Simulation summary

Formula, System, Functional, Remark, Result
α-quartz SiO2(0001) with 9.7 F per nm², "band of the Si-F stretch of F bonded to Si (the lower in wavenumber of 2 such; one mode per cell), A_cell = 1.4 nm²", PBEsol, "not checked against measurements; rough, from few k-points", "infrared band strength per cell, summed over the two in-plane axes 1500 km/mol"
clean (2 × 1) Si(001) surface, "band of the Ge-B stretch of BH2 bonded to Ge (one mode per cell) at the reacting site after the step BH3(g) → BH2* + H* (at neighbouring atoms of two dimers in one row (bare Si and bare Ge)), A_cell = 2.4 nm²", r2SCAN+rVV10, "not checked against measurements; this method's intensities are noisy on Si and Ge, and weak ones by twofold or more; the product may have lower forms", IR intensity per cell with the field normal to the surface 2.0 km/mol